DFT results

With DFT-PBEsol, we obtain for Pt2AgGa2 (100) (P4/mbm) (11.1 Å film) a density of states N(E) averaged over approximately E_F ± 0.2 eV of 0.294 states/eV per atom. With r2SCAN-L, we obtain for ScAg8 (I4/mmm) a computed electronic band gap of 0.0 eV. With DFT-HSE06, we obtain for an Ag_{Au} center in PtAuGa2 (P-3m1) (1 in 9) a ΔE_sub of 0.6 eV. With HISS+SOC, we obtain for MoTe2 (molybdenum(IV) telluride) (P-6m2) (remark: doubtful) a m_e* of 0.59 mₑ. With DFT-PBEsol, we obtain for Sc4AsSe3 (Cmmm) a computed electronic band gap of 0.0 eV. With DFT-PBEsol, we obtain for Zr2Ti2CrN5 (I4mm) (remark: not the ground state) a min. optical phonon freq. at Γ (imag. as negative) of 120.3 cm-1. With BEEF-vdW, we obtain for the (110) surface of Ti2Ni3Si4 (Cmce) (7.0 Å film) (remark: doubtful: it includes the strain energy of another functional's geometry) a surface energy per unit area of 1.9 J/m². Calculations on the (100) surface of Ca3N2 (C2/m) (19.4 Å film) with r2SCAN+rVV10 yield a surface energy per unit area of 1.0 J/m².